DFT results

Formula & Symmetry & System & Theory & Remark & Result \\
\hline
ordered Zr0.5Ti1.5N & Imma & - & PBEsol & - & average DOS within approximately ±0.4 eV of the Fermi level 0.533 states/eV per atom; G_VRH 114.3 GPa; polycrystalline Young's modulus (Hill) 289.4 GPa; Poisson's ratio νH in the Hill approximation 0.266; polycrystalline longitudinal sound velocity 7.999 km s⁻¹; shear sound speed (polycrystalline) 4.514 km s⁻¹ \\
Ta3VC2Si2 & Pm & - & SevenNet-l3i5 (machine-learned potential) & without LO-TO splitting & highest-frequency Γ mode without LO–TO splitting 601 1/cm \\
ordered Cs1.5Rb0.5PdSe2 & C2 & - & PBEsol & - & shear sound speed (polycrystalline) 1.460 km s⁻¹; Debye temperature derived from elastic moduli 155.7 K \\
Ti2WB2 & P4/mbm & - & r2SCAN & - & E_form -0.69 eV/atom \\
LaRu2Zn3 & P6/mmm & - & HSE06 & doubtful: it includes the strain energy of another functional's geometry & E_form -0.17 eV/atom \\
In2Al5P7 & R3m & - & r2SCAN & - & orientationally averaged effective hole mass (harmonic average) 0.422 mₑ \\
Hg3Zn3S5Se & P3m1 & - & PET-OMAD-S (machine-learned potential) & - & second-order elastic constant C44 19.49 GPa; Poisson's ratio νH in the Hill approximation 0.347; polycrystalline longitudinal sound velocity 3.818 km s⁻¹; shear sound speed (polycrystalline) 1.849 km s⁻¹; Debye temperature derived from elastic moduli 218.7 K \\
Al2WO6 & P-31m & -3.6% biaxial strain in the (0001) plane, other dimensions held & PET-OMat-S (machine-learned potential) & - & strain energy 48.39 meV/atom; mean in-plane stress σ∥ (positive = tensile) -24.18 GPa \\
Cu3AgBr4 & P-43m & - & LDA & - & volume per atom 22.8 Å3/atom \\
LiCu2SbS4 & I-42m & - & HSE06 & - & calculated minimum direct band gap 1.503 eV; orientationally averaged effective hole mass (harmonic average) 0.515 mₑ; G_VRH 23.70 GPa; polycrystalline Young's modulus (Hill) 61.80 GPa; second-order elastic constant C11 68.70 GPa; second-order elastic constant C12 40.30 GPa \\
GaSF & R3m & - & HSE06+D3 & without LO-TO splitting & highest-frequency Γ mode without LO–TO splitting 648 1/cm \\
TlHfS2Cl & P2_1/m & - & PBEsol & doubtful & CBM effective mass 0.76 mₑ \\